DFT results

formula, space group, system, measured, functional, remark, result
manganese zinc iron oxide MnZnFe₄O₈, F-43m, "neutral H in an interstitial position (Hᵢ), periodic cell with 28 atoms", -, DFT-PBEsol, -, mean density of states in a window of roughly ±0.4 eV centred on E_F 0.627 states/eV per atom; spin polarization around the Fermi energy -74.19 %; cell spin magnetic moment 19.01 μB; maximum local spin moment 3.617 μB
sodium lithium oxide Na₅LiO₆, R32, -, -, r2SCAN50, doubtful: the cell and its end members may not have kept one structure, excess enthalpy over a mechanical mixture of P-6m2 LiO and P-6m2 NaO 74.13 meV/atom
stannite Cu₂ZnGeSe₄, I-42m, "Al substitutional on Ge (Al_Ge), sublattice concentration 1/4", undoped Cu2ZnGeSe4 (phase not stated): band gap 1.6 eV (direct), DFT-HSE06, doubtful, calculated widest band gap in the vicinity of the Fermi level 0.885 eV
A15 Nb₃Ga, Pm-3n, -, "band gap 0 eV (A15, a metal, no gap)", DFT-HSE06, -, calculated electronic band gap 0.00 eV